First-principles data

With r2SCAN+rVV10, we obtain for Ba2Eu2BiSbO [I4mm] a states at the Fermi level per eV per atom of its element (Ba 5d) of 0.028, a states at the Fermi level per eV per atom of its element (Eu 5d) of 0.026, a states at the Fermi level per eV per atom of its element (Eu 4f) of 0.22, a states at the Fermi level per eV per atom of its element (Bi 6s) of 0.00, a states at the Fermi level per eV per atom of its element (Bi 6p) of 0.005 and a states at the Fermi level per eV per atom of its element (Sb 5s) of 0.00. With r²SCAN, we obtain for VNbHf [No. 74] a volume of 18.3 Å³/atom. Calculations on Nb$_{2}$Ta$_{2}$C$_{3}$ [No. 12] with r²SCAN yield a states at the Fermi level per eV per atom of its element (Ta 5d) of 0.39, a states at the Fermi level per eV per atom of its element (Nb 4d) of 0.68 and a states at the Fermi level per eV per atom of its element (C 2p) of 0.091. With r²SCAN, we obtain for NbB$_{5}$O$_{10}$ [No. 14] a volume of 13.1 Å³/atom. Calculations on PuLaNI$_{2}$Br [No. 12] with r2SCAN+rVV10 yield a nearest neighbours (Pu–N) of 2.26 Å, a nearest neighbours (La–N) of 2.49 Å, a nearest neighbours (Pu–Br) of 2.98 Å, a nearest neighbours (Pu–I) of 3.19 Å and a nearest neighbours (La–I) of 3.26 Å. With r²SCAN, we obtain for Cu$_{3}$Mg$_{4}$ [No. 139] an interband ε2 (3 eV) of 5.9 and an interband ε2 (5 eV) of 2.7. Calculations on Zn$_{3}$Rh$_{4}$Zr [No. 123] with r²SCAN yield a wavelength (dip in reflectance) of 490 nm and a reflectance (dip in reflectance) of 50 %. With r²SCAN, we obtain for Al$_{5}$Zn$_{3}$Sr$_{2}$ [No. 72] a volume of 20.8 Å³/atom. With r²SCAN, we obtain for ZnNi$_{3}$Ca$_{2}$Si$_{4}$ [No. 115] a colour CIELAB (L*) of 76, a colour CIELAB (a*) of 1, a colour CIELAB (b*) of 9 and a colour CIELAB (C*) of 9. With r²SCAN, we obtain for Au$_{12}$Pd$_{5}$Ca$_{2}$ [No. 166] an absorption of a small sphere in water (400 to 700 nm) of 19 μm²/μm³ and an absorption of a small sphere in water (700 to 1350 nm) of 5.9 μm²/μm³. Calculations on Zn$_{2}$Ir$_{2}$CoFeTa$_{2}$ [No. 115] with r²SCAN yield a states at Fermi level with spin-orbit coupling of 0.42 per eV per atom and a cohesive energy with spin-orbit coupling of 5.39 eV/atom. Calculations on Y$_{5}$S$_{7}$ [No. 12] with r²SCAN yield a shear modulus of 40.9 GPa, a Young's modulus of 105 GPa, a Poisson ratio of 0.29, a density of 4.04 g/cm³, a hydrostatic bulk modulus of 81.6 GPa and a universal anisotropy index of 0.44. As measured, Y5S7 (C2/m) has a density of 4.18 g/cm³ (X-ray). With r²SCAN, we obtain for Ni$_{2}$Sc$_{5}$Y [No. 63] an electrons per atom (filled shells, Y 4d) of 2.2, a band centre from the Fermi level (filled shells, Y 4d) of -1.44 eV, an electrons per atom (filled shells, Sc 3d) of 1.9, a band centre from the Fermi level (filled shells, Sc 3d) of -1.32 eV, an electrons per atom (filled shells, Ni 3d) of 8.9 and a band centre from the Fermi level (filled shells, Ni 3d) of -2.25 eV. With r²SCAN, we obtain for CuNiZr$_{4}$ [No. 65] a resistivity times mean free path along worst axis of 19.0 ×10⁻¹⁶ Ω m². With r²SCAN, we obtain for CaRuSi [P4/nmm] an elastic constant (C11) of 190 GPa, an elastic constant (C12) of 60.8 GPa, an elastic constant (C13) of 41.9 GPa, an elastic constant (C33) of 70.4 GPa, an elastic constant (C44) of 35.8 GPa and an elastic constant (C66) of 92.8 GPa. With r2SCAN+rVV10 shifted to the HSE06 gap, we obtain for ThRb$_{2}$I$_{4}$Cl$_{2}$ [No. 12] a refractive index at long wavelengths of 1.91, an electronic permittivity of 3.66, a refractive index at 589 nm of 1.98, a birefringence at long wavelengths of 0.101, a birefringence at 589 nm of 0.128 and a Abbe number of 20. Calculations on Zr2Se [Pnnm] with r²SCAN yield a unscreened plasma energy of free electrons of 2.17 eV, a least unscreened plasma energy over polarisations of 1.59 eV, a lowest plasmon of 19.38 eV, a sunlight absorbed by an opaque piece of 45 %, a daylight through a 10 nm film of 24 % and a width of hyperbolic range of 0.00 eV. Calculations on PuICl [No. 156] with r2SCAN+rVV10 yield an interband ε2 (0.5 eV) of 25, an interband ε2 (0.75 eV) of 6.9, an interband ε2 (1 eV) of 2.8, an interband ε2 (1.25 eV) of 2.6, an interband ε2 (1.5 eV) of 2.3 and an interband ε2 (2 eV) of 1.6. With r²SCAN, we obtain for BaPtAuAl5 [Imm2] a reflectance (450 nm) of 57 %, a reflectance (550 nm) of 51 %, a reflectance (633 nm) of 52 % and a reflectance (650 nm) of 53 %. With HSE, we obtain for Fe$_{2}$AsSe$_{3}$ [No. 6] a theoretical least direct gap of 0.49 eV. With r²SCAN, we obtain for KGeH3 [P21/m] a hole mass (along [10−1]) of 0.72 m_e, a hole mass (at 21° from [101]) of 1.9 m_e and a hole mass (along b) of 2.2 m_e. Calculations on Ru$_{5}$VNb$_{2}$ [No. 55] with r²SCAN yield an elastic constant (C44) of 122 GPa, an elastic constant (C55) of 136 GPa and an elastic constant (C66) of 91.1 GPa. Calculations on Sr(AsF$_{6}$)$_{2}$ (strontium hexafluoroarsenate) [No. 122] with HSE yield a theoretical least direct gap of 8.26 eV and a theoretical band gap with spin-orbit coupling of 8.26 eV. With r2SCAN+rVV10, we obtain for the 121Sb Mössbauer spectrum of Sr2La4Sb3N2 [I4/mmm] a mean isomer shift against InSb of 1.49 mm/s. Calculations on Cr$_{2}$Tl$_{3}$LiCl$_{9}$ [No. 164] with r2SCAN+U yield a site moments (Cr) of 3.12 μB. Calculations on LaNi5As2 [Immm] with r²SCAN yield a resistivity times mean free path along worst axis of 16.1 ×10⁻¹⁶ Ω m² and a spin polarisation of current of 41 %. With r2SCAN+rVV10, we obtain for Bi$_{4}$Pt$_{3}$Te$_{2}$ [No. 157] an interband ε2 (3 eV) of 13 and an interband ε2 (5 eV) of 5.9. Calculations on MgBiCsSe$_{3}$ [No. 11] with r2SCAN+rVV10 yield a quadrupole coupling size (Bi) of 115 MHz, a highest NQR line (Bi) of 19.1 MHz, a field gradient Vzz (Mg) of 0.74 ×10²¹ V/m², a field gradient's asymmetry (Mg) of 0.43, a quadrupole coupling size (Mg) of 3.57 MHz and a highest NQR line (Mg) of 1.04 MHz. Calculations on RhAuF$_{5}$ [No. 15] with r2SCAN shifted to the HSE06 gap yield a refractive index at long wavelengths of 2.04, an electronic permittivity of 4.15, a refractive index at 589 nm of 2.52, a birefringence at long wavelengths of 0.335, a birefringence at 589 nm of 0.751 and an onset of direct absorption at 1 per μm of 2.19 eV. With r²SCAN, we obtain for ZnAu$_{2}$Zr [No. 59] a permittivity at 633 nm (ε1) of -2.7 and a permittivity at 633 nm (ε2) of 16. With r²SCAN, we obtain for SnNi$_{4}$Mg [No. 216] a states at the Fermi level per eV per atom of its element (Ni 3d) of 1.08, a states at the Fermi level per eV per atom of its element (Sn 5s) of 0.13 and a states at the Fermi level per eV per atom of its element (Sn 5p) of 0.48. With r2SCAN shifted to the HSE06 gap, we obtain for BeMgSe$_{2}$ [No. 8] an onset of direct absorption at 1 per μm of 4.01 eV, a theoretical onset above band gap of 0.30 eV, an onset of direct absorption at 10 per μm of 4.94 eV, a direct absorption at 589 nm of 0.00 per μm and an efficiency of an ideal solar cell 0.5 μm thick by direct absorption of 0.0 %.